crystal, space group, functional, result
monoclinic Cs2PrBiS4, P2/m, r2SCAN+rVV10, n-type DOS effective mass 0.58 m0; effective density of states at the conduction band edge at 300 K 1.1e+19 per cm³; energy separation between the two lowest conduction bands 0.37 eV; mh 0.68 m0; DOS effective mass m*_DOS (holes) 0.87 m0; VB effective density of states at 300 K 2e+19 per cm³
tetragonal AgInI4, I-4, r2SCAN+rVV10, n-type DOS effective mass 0.47 m0; effective density of states at the conduction band edge at 300 K 8e+18 per cm³; energy separation between the two lowest conduction bands 1.80 eV; mh 1.3 m0; DOS effective mass m*_DOS (holes) 2.5 m0; VB effective density of states at 300 K 1e+20 per cm³
monoclinic Sr3LaCo2Ta2O12, Pm, r2SCAN+U, n-type DOS effective mass 15 m0; effective density of states at the conduction band edge at 300 K 1.5e+21 per cm³; energy distance to the next-lowest conduction band with the same spin orientation 0.00 eV; mh 4.6 m0; DOS effective mass m*_DOS (holes) 3.0 m0; VB effective density of states at 300 K 1.3e+20 per cm³
orthorhombic CaGe2S4, Pnma, DFT-r2SCAN, n-type DOS effective mass 1.3 m0; effective density of states at the conduction band edge at 300 K 3.7e+19 per cm³; energy separation between the two lowest conduction bands 0.12 eV; mh 1.2 m0; DOS effective mass m*_DOS (holes) 1.3 m0; VB effective density of states at 300 K 3.8e+19 per cm³
triclinic CoFe2V3(PO4)6, P1, r2SCAN+U, n-type DOS effective mass 15 m0; effective density of states at the conduction band edge at 300 K 1.4e+21 per cm³; energy distance to the next-lowest conduction band with the same spin orientation 0.00 eV; energy of the opposite-spin conduction band minimum above the CBM 0.01 eV; DOS effective mass m*_DOS (holes) 19 m0; VB effective density of states at 300 K 2.1e+21 per cm³
monoclinic Sm5V2O12, C2/m, r2SCAN+U, n-type DOS effective mass 7.3 m0; effective density of states at the conduction band edge at 300 K 4.9e+20 per cm³; energy distance to the next-lowest conduction band with the same spin orientation 0.51 eV; mh 11 m0; DOS effective mass m*_DOS (holes) 9.9 m0; VB effective density of states at 300 K 7.9e+20 per cm³
orthorhombic Cs2Li3GaS4, Ibam, DFT-r2SCAN, n-type DOS effective mass 0.48 m0; effective density of states at the conduction band edge at 300 K 8.4e+18 per cm³; energy separation between the two lowest conduction bands 0.35 eV; mh 2.4 m0; DOS effective mass m*_DOS (holes) 2.4 m0; VB effective density of states at 300 K 9.2e+19 per cm³
C20H32Cl9In3P4, P1, r2SCAN+rVV10, n-type DOS effective mass 4.5 m0; effective density of states at the conduction band edge at 300 K 2.4e+20 per cm³; energy separation between the two lowest conduction bands 0.12 eV; mh 4.2 m0; DOS effective mass m*_DOS (holes) 3.9 m0; VB effective density of states at 300 K 2e+20 per cm³
cubic Cs3Sb, -, r2SCAN+rVV10, n-type DOS effective mass 0.88 m0; effective density of states at the conduction band edge at 300 K 2.1e+19 per cm³; energy separation between the two lowest conduction bands 0.00 eV; mh 0.96 m0; DOS effective mass m*_DOS (holes) 3.1 m0; VB effective density of states at 300 K 1.4e+20 per cm³
monoclinic C8H13F2N3O3S, P2_1, r2SCAN+rVV10, n-type DOS effective mass 8.3 m0; effective density of states at the conduction band edge at 300 K 6e+20 per cm³; energy separation between the two lowest conduction bands 0.00 eV; mh 5.9 m0; DOS effective mass m*_DOS (holes) 7.2 m0; VB effective density of states at 300 K 4.9e+20 per cm³
monoclinic Ca2FeSbO6, P2_1/m, r2SCAN+U, n-type DOS effective mass 28 m0; effective density of states at the conduction band edge at 300 K 3.7e+21 per cm³; energy distance to the next-lowest conduction band with the same spin orientation 0.00 eV; mh 2.3 m0; DOS effective mass m*_DOS (holes) 9.1 m0; VB effective density of states at 300 K 6.9e+20 per cm³
Sm2SiO4Te, P21/c, DFT-r2SCAN, n-type DOS effective mass 2.5 m0; effective density of states at the conduction band edge at 300 K 1e+20 per cm³; energy separation between the two lowest conduction bands 0.44 eV; mh 0.75 m0; DOS effective mass m*_DOS (holes) 1.7 m0; VB effective density of states at 300 K 5.6e+19 per cm³
columbite-type ZnV2O6, -, DFT-r2SCAN, n-type DOS effective mass 5.9 m0; effective density of states at the conduction band edge at 300 K 3.6e+20 per cm³; energy separation between the two lowest conduction bands 0.00 eV; mh 4.0 m0; DOS effective mass m*_DOS (holes) 11 m0; VB effective density of states at 300 K 9e+20 per cm³
double perovskite Ba2InTaO6, -, DFT-r2SCAN, n-type DOS effective mass 8.7 m0; effective density of states at the conduction band edge at 300 K 6.4e+20 per cm³; energy separation between the two lowest conduction bands 0.00 eV; mh 2.1 m0; DOS effective mass m*_DOS (holes) 7.1 m0; VB effective density of states at 300 K 4.7e+20 per cm³
tetragonal Cu2TeI4, I4/m, r2SCAN+rVV10, n-type DOS effective mass 3.0 m0; effective density of states at the conduction band edge at 300 K 1.3e+20 per cm³; energy separation between the two lowest conduction bands 0.00 eV; mh 1.6 m0; DOS effective mass m*_DOS (holes) 3.2 m0; VB effective density of states at 300 K 1.4e+20 per cm³
monoclinic La3YN4, P2/c, DFT-r2SCAN, n-type DOS effective mass 0.84 m0; effective density of states at the conduction band edge at 300 K 1.9e+19 per cm³; energy separation between the two lowest conduction bands 0.00 eV; mh 0.69 m0; DOS effective mass m*_DOS (holes) 1.7 m0; VB effective density of states at 300 K 5.6e+19 per cm³